First-principles data

PBE predicts that orthorhombic Sr2ScTaO6 [Pmm2] (remark: doubtful) has an electron band mass of 0.55 mₑ.